Simulation summary

At the r2SCAN+rVV10 level, a wurtzite GaN(0001) capacitor with Zr-terminated ZrB2(0001) electrodes under short-circuit boundary conditions (8 cation planes thick, AlB2-type ZrB2 strained to fit the film, abrupt single-domain model, at the interface that the polarization points away from) (remark: not checked against measurements) shows an areal density of contacts from the film's N to the electrode's Zr of 34.2 per nm², a shortest length of contacts from the film's N to the electrode's Zr of 2.53 Å, a mean length of contacts from the film's N to the electrode's Zr of 2.53 Å, an areal density of contacts from the film's Ga to the electrode's Zr of 34.2 per nm², a shortest length of contacts from the film's Ga to the electrode's Zr of 3.10 Å and a mean length of contacts from the film's Ga to the electrode's Zr of 3.10 Å.